1. monoclinic Al2S5Zn2 in P21, #4: r2SCAN volume 20.8 Å3/atom
2. trigonal Al2C2V3W in P3m1, #156: r2SCAN net spin moment 0.00 Bohr magnetons per atom